Computed values

compound & space group & system & method & remark & result & measured \\
\hline
InGaZnO₄ (amorphous, 6.9 surface OH per nm²) & - & N atom (in C2H7InNO; bonded to 2 C and In, and to Ga of the surface) of the adsorbed product of the step O-In(NMe2)2* + H2O → O-In(NMe2)(OH)* + HNMe2 (earlier: In(NMe2)3 monomer binds at O-H and loses NMe2 as HNMe2), adsorption density 0.86 nm⁻² & r2SCAN+rVV10 & one small patch, and a learned potential made the glass; the surface is metastable, as it has a lower form; the product may have lower forms & bond length d(N-C) 1.47 Å; bond length d(N-In) 2.23 Å; bond length between adsorbate N and surface Ga 2.01 Å; vertical position with respect to the top non-H surface atom prior to adsorption 0.7 Å & - \\
a-Al₂O₃ between two TiN(001) contacts & - & Al atom (bonded to 3 O at 1.75 to 1.82 Å and 1 N at 1.89 Å; 2.1 Å into the amorphous Al2O3 from the electrode's outer plane) in a stack & r2SCAN ΔSCF & atoms' shifts narrowly missed their lab check; one small model of the interface; the stack has a lower, rebuilt form; the shift's zero is unsure by a few tenths of an eV; the frozen core made Al's shifts 12% off in test molecules & core-level shift (CLS) of Al 2p from its mean binding energy in amorphous Al₂O₃ between 3 and 5.5 Å from the metal -1.05 eV & - \\
the gas-phase reaction TaBr5 + NH3 → TaBr4(NH2) + HBr & - & - & r2SCAN-D4//PBE0-D3(BJ) & not checked against measurements; the barrier from the reactants' complex may be much higher & one-step activation enthalpy at 298 K relative to the separated reactants 21.5 kJ/mol & - \\
Sc- and P-codoped o-HfO₂ (Pca2₁), Sc at 9.38% and P at 9.38% of the cation sublattice & - & zero stress, single Hf₂₆Sc₃P₃O₆₄ SQS, single domain, axis 1 ∥ long axis, axis 3 ∥ P (fluorite reference) & GGA-PBEsol & not checked against measurements & C44 74 GPa; C55 58 GPa; C66 81 GPa & - \\
HF* → F* + H* on Al/Ir-terminated IrAl(110) & - & - & harmonic transition-state theory on optB88-vdW//rev-vdW-DF2 & the same calculation in rev-vdW-DF2 missed its lab check on barriers & log10 of the rate constant of the forward reaction in s⁻¹ at 200 °C 12.7; log10 of the rate constant of the forward reaction in s⁻¹ at 300 °C 12.6; log10 of the rate constant of the forward reaction in s⁻¹ at 400 °C 12.5; common logarithm of the rate constant of the back reaction in s⁻¹ per site, at 300 °C and unit coverages 2.5; log10 of the reactive sticking probability at 300 °C -0.1 & - \\
the gas-phase reaction InMe2(NEt2) → InMe2(NHEt) + C2H4 & - & - & transition-state theory on r2SCAN-D4//PBE0-D3(BJ) & not checked against measurements & common logarithm of the unimolecular rate coefficient in the high-pressure limit (s⁻¹), 200 °C -13.8; common logarithm of the unimolecular rate coefficient in the high-pressure limit (s⁻¹), 300 °C -9.0; common logarithm of the unimolecular rate coefficient in the high-pressure limit (s⁻¹), 400 °C -5.6 & - \\
Sn(NMe2)4 adsorbed on bare Cu(111) & - & coverage 0.67 per nm², reacted: split into SnC6H18N3 (on Cu) and C2H6N (on Cu), 1 Sn-N bond opened & vdW-DF2 & the same calculation in r2SCAN+rVV10 missed its lab check; other products may be lower & adsorption energy with surface reaction, referenced to the gas-phase molecule (exothermic negative) -1.69 eV & - \\
shorted capacitor of wurtzite Al0.67Sc0.33N (0001) on Ti-ended TiN(111) and under Ru(0001) & - & 8 cation planes thick, ordered alloy with zigzag chains of the rarer cation, rock-salt TiN and hcp Ru strained to fit the film, abrupt single-domain model, polarized away from the top interface, planes counted from the interface that the polarization points away from & r2SCAN+rVV10 & not checked against measurements; the bottom electrode is strained by up to 5.6% & mean net Bader charge on the cations of cation layer 7 2.22 e; mean net Bader charge on the cations of cation layer 8 1.76 e & - \\
amorphous Si3N4 with 4.3 NH2 and 4.3 NH per nm² & - & reaction N-H* + SiCl4 → N-SiCl3* + HCl, 1.16 nm² cell, gas at 10 Pa & transition-state theory on r2SCAN+rVV10 & this method missed its lab check on sticking probabilities; its edge-sharing tetrahedra may be unusually reactive; one patch of a glass that a learned potential made; the adsorbed by-product has given its proton to another atom; the slab has a lower form & log10(k_rev/s⁻¹) at 250 °C -1.3 & - \\
gas-phase reaction [GaBr3]2 → 2 GaBr3 & - & - & PBE0-D3(BJ) & - & 298 K dissociation enthalpy 87.4 kJ/mol; molar reaction entropy Δ_rS_m at 298 K and 1 bar 173 J/(mol K) & - \\
ZrSi2 & Cmcm & 0.2 at.% excess Si & RPBE + transition-state theory with r2SCAN vibrations & the same calculation in r2SCAN missed its lab check on diffusion in compounds; a lower path may exist & E_a of the formula-unit net-transport diffusivity (not tracer) at 300 °C, ∥ c 3.81 eV; log10 D_c of whole formula units (D_c in cm²/s, net transport along c, not tracer) at 100 °C -51.8; log10 D_c of whole formula units (D_c in cm²/s, net transport along c, not tracer) at 300 °C -33.8; log10 D_c of whole formula units (D_c in cm²/s, net transport along c, not tracer) at 400 °C -28.8 & - \\
IrF3 adsorbed on Si-terminated IrSi(011) (axes b < a < c) & - & - & rev-vdW-DF2 & some starts fell apart, so it may be short-lived & change in zero-point energy upon adsorption 0.04 eV; net adsorbate charge (Bader partitioning of the electron density) -1.46 e; change in work function due to adsorption of one adsorbate per 1.57 nm² 0.64 eV; highest harmonic vibrational frequency of the adsorbate 604 cm-1 & - \\
Si(001)-(2×1), bare except at the reaction site & - & reaction I* + H* → HI(g) (recombinative desorption) at the two atoms of one dimer (Si-I and Ge-H), 2.36 nm² supercell & r2SCAN+rVV10 & not checked against measurements & net reaction energy to the desorbed, separated products 2.59 eV & - \\
reaction Rh(hfac)(CO)2* → Rh(CF3C(O)CC(CF3)O)(CO)2* + H* on Rh(111) & - & hfac: hexafluoroacetylacetonate & rev-vdW-DF2 & this method missed its lab check & activation energy from the adsorbed reactant 1.36 eV; transition-state energy relative to the gas-phase reactant -2.02 eV & - \\
oxygen adatom on free-standing single-layer 1T-SnSe₂ & - & - & r2SCAN+rVV10 & the same atoms are lower as another defect; one charge is never the lowest in HSE06 (negative U); such values missed their lab check & double donor level (+/2+) above E_v -0.33 eV; double donor level (+/2+) below E_c 1.43 eV; CTL (+2/+1) w.r.t. vacuum -6.67 eV; donor level (0/+) above E_v -0.17 eV; donor level (0/+) below E_c 1.27 eV; CTL (+1/0) w.r.t. vacuum -6.50 eV & - \\
α-cristobalite SiO2(101) with 4.9 single silanols per nm² & - & etch step (*O)TiF3 + HF(g) → *OH + TiF4(g) (HF breaking the last Ti-O back bond; once the site has reacted with 2 HF; Ti in place of the reacting Si atom; the site also has a dative bond to *OH), 1.63 nm² cell & rev-vdW-DF2//r2SCAN+rVV10 & not checked against measurements & adsorption energy ΔE_ads of the unreacted species (more negative = more strongly bound) -0.51 eV; ΔE (separated reactants → separated products) 0.26 eV; reaction energy ΔE at the most favourable site found (isolated reactants to isolated products) 0.08 eV; energy of the adsorbed products relative to the separated reactants -0.16 eV & - \\
O-adatom-covered β-Mo₂N(001) (Mo/N-terminated) & - & supercell area of 1.08 nm² & optB88-vdW//rev-vdW-DF2 & not checked against measurements & ΔE_f per adsorbate at 0.9 nm^-2 vs. O₂(g), mean -3.38 eV; ΔE_f per adsorbate at 3.7 nm^-2 vs. O₂(g), mean -3.26 eV; ΔE_f per adsorbate at 5.6 nm^-2 vs. O₂(g), mean -3.26 eV; ΔE_f per adsorbate at 7.4 nm^-2 vs. O₂(g), mean -3.16 eV; ΔE_f per adsorbate at 9.3 nm^-2 vs. O₂(g), mean -3.13 eV; ΔE_f per adsorbate at 11.1 nm^-2 vs. O₂(g), mean -3.03 eV & - \\
AlCl₃F* → AlCl₃* + F* on the Al-terminated Al₃Ti(110) surface & - & - & harmonic transition-state theory on optB88-vdW//rev-vdW-DF2 & the same calculation in rev-vdW-DF2 missed its lab check on barriers & log10 of the rate constant of the forward reaction in s⁻¹ at 200 °C 10.3; log10 of the rate constant of the forward reaction in s⁻¹ at 300 °C 10.7; log10 of the rate constant of the forward reaction in s⁻¹ at 400 °C 11.1; common logarithm of the rate constant of the back reaction in s⁻¹ per site, at 300 °C and unit coverages 9.8 & - \\
diamond cubic Si & Fd-3m & Mn on Si's site, net spin 3 μB at charge 0 and 4 μB at charge -1 & r²SCAN & may be a broken-symmetry spin state; this method missed its lab check & acceptor level (-/0) above E_v 0.52 eV; acceptor level (-/0) below E_c 0.26 eV & Si (Fd-3m): defect level below the conduction band 0.43 eV (for Mn, acceptor, substitutional) \\
Langmuir–Hinshelwood step Al(CH₃)₃* + MoO₂I₂* → Al(CH₃)₃I* + MoO₂I* on Mo(110) & - & - & optB88-vdW//rev-vdW-DF2 & the same calculation in rev-vdW-DF2 missed its lab check; close to its periodic image, so may depend on the cell's size; only an estimate, as no saddle converged & energy barrier measured from the isolated adsorbed reactants 1.18 eV & - \\
gas-phase reaction MoOCl4 → MoCl4 + O & - & - & a collision-limit estimate on ωB97M(2)//PBE0-D3(BJ) with Lindemann falloff & not checked against measurements & log10(k_max / s⁻¹) at 300 °C in 100 Pa N₂, with k_max an upper bound on the rate constant -26.2 & - \\
ZrIr3B4 & P63/m & r2SCAN structure & r2SCAN + spin-orbit coupling + Boltzmann transport with a constant mean free path & the same calculation in r2SCAN missed its lab check; so anisotropic that a polycrystal's value can lie far from the mean & apparent charge-carrier density from the modulus of the mean Hall constant at 295 K 1.64 ×10²² cm⁻³; Hall mobility μ_H at 295 K per nanometer of mean free path 1.89 cm²/Vs & - \\
a-InZnO (In:Zn = 1:1) & - & O atom (bonded to 3 In; 3.32 Å from the defect) at an O vacancy holding two H (charge 0; as two H on metals; the missing O was bonded to 4 In; nearest metals In at 2.1 Å, In at 2.1 Å, In at 2.3 Å, In at 2.5 Å and In at 3.5 Å) & HSE06 on r2SCAN geometries & such values missed their lab check; a learned potential made the glass; includes a lasting rearrangement of the glass & electric quadrupole coupling constant C_Q of the O-17 nucleus 5.35 MHz & - \\
the gas-phase dissociative electron attachment e⁻ + RhBr → Rh + Br⁻ & - & - & ωB97M-V//ωB97X-D3(BJ) & not checked against measurements; a ground state's spin is unsure; an atom's spin-orbit lowering may be too small & thermodynamic threshold energy at 0 K -0.03 eV & - \\